Bi<sub>4</sub>Ti [P4/mcc] was studied in r²SCAN+rVV10, where its mean Bader charge (Ti) equals 0.97 e and its mean Bader charge (Bi) equals -0.24 e.

C<sub>6</sub>H<sub>16</sub>B<sub>10</sub> [P-1] was studied in r²SCAN+rVV10, where its mean Bader charge (C) equals -0.44 e, its mean Bader charge (H) equals -0.35 e and its mean Bader charge (B) equals 0.83 e.

Within r²SCAN+rVV10, BiAgMg [R3m] is found to have a mean Bader charge (Mg) of 1.55 e, a mean Bader charge (Ag) of -0.83 e and a mean Bader charge (Bi) of -0.72 e.

Sn<sub>4</sub>PtIr<sub>3</sub>Ba<sub>2</sub> [P-4m2] was studied in DFT-r2SCAN, where its mean Bader charge (Ba) equals 1.30 e, its mean Bader charge (Ir) equals -1.24 e, its mean Bader charge (Pt) equals -0.98 e and its mean Bader charge (Sn) equals 0.53 e.